Simulation summary

Calculations on PbSn5SeS5 (P1, triclinic) with PET-MAD-S 1.6 (machine-learned potential) (remark: doubtful: the cell and its end members may not have kept one structure) yield an energy of mixing ΔE_mix (reference states: PbSn5Se6 and PbSn5S6, both in space group C2/m) of -10.75 meV per atom.

Calculations on PbSn5Se2S4 (C2) with HSE (remark: doubtful: it includes the strain energy of another functional's geometry) yield an energy of mixing ΔE_mix (reference states: PbSn5Se6 and PbSn5S6, both in space group C2/m) of 4.317 meV per atom.

With PET-MAD-S 1.6 (machine-learned potential), we obtain for PbSn5Se5S (Cm, monoclinic) (remark: doubtful: the cell and its end members may not have kept one structure) an energy of mixing ΔE_mix (reference states: PbSn5Se6 and PbSn5S6, both in space group C2/m) of -0.420 meV per atom.